r2SCAN+U gives Na2FeAlO4 [P41] a misfit strain for the best symmetry-preserving match to sapphire(0001) of 0.10 %, a minimal coincident interface area (MCIA) with sapphire(0001) within 2% strain of 59 Å², an in-plane strain for the best simple symmetry-conserving match to the silicon (001) substrate of 0.1 % and a lattice-mismatch strain for the best simple fit to an α-Al2O3(0001) substrate of 0.10 %.